DFT results

Task: estimate the r2SCAN meta-GGA result for HfO₂ [Pca2₁] (polar orthorhombic structure, axes b < c < a, in tension along [100], other stresses relaxed).
Answer: stored elastic energy at 1% elongation 1.1 meV per atom, stored elastic energy at 2.5% elongation 6.8 meV per atom, stored elastic energy at 3.8% elongation 14.4 meV per atom, stored elastic energy at 4.4% elongation 18.9 meV per atom and stored elastic energy at 5% elongation 23.6 meV per atom

Task: estimate the r2SCAN meta-GGA result for an ordered substitutional alloy with In occupying 1/16 of the Ge sites in Ge [Fd3̄m] (neutral Ge15In cell of symmetry F-43m, in shear on (111) along [11-2], other stresses relaxed).
Answer: elastic strain energy per atom at a shear strain of 21% 92.6 meV per atom, elastic strain energy per atom at a shear strain of 24.5% 121.1 meV per atom, elastic strain energy per atom at a shear strain of 25.9% 132.7 meV per atom, elastic strain energy per atom at a shear strain of 28% 150.2 meV per atom, elastic strain energy per atom at a shear strain of 31.5% 179.1 meV per atom and elastic strain energy per atom at a shear strain of 35% 207.7 meV per atom

Task: estimate the r2SCAN meta-GGA result for an ordered substitutional alloy with Cl occupying 1/8 of the N sites in TiN [Fm3̄m] (neutral Ti8N7Cl cell of symmetry Fm-3m, in tension along [100], other stresses relaxed).
Answer: stored elastic energy at 15% elongation 179.2 meV per atom, stored elastic energy at 17.5% elongation 219.5 meV per atom, stored elastic energy at 20% elongation 259.1 meV per atom and stored elastic energy at 22.5% elongation 297.6 meV per atom

Q: What does r2SCAN meta-GGA give for HfC [Fm3̄m] (in shear on (001) along [110], other stresses relaxed)?
A: The elastic strain energy per atom at a shear strain of 21% is 296.5 meV per atom, the elastic strain energy per atom at a shear strain of 24.5% is 386.7 meV per atom, the elastic strain energy per atom at a shear strain of 28% is 478.2 meV per atom and the elastic strain energy per atom at a shear strain of 31.5% is 566.2 meV per atom.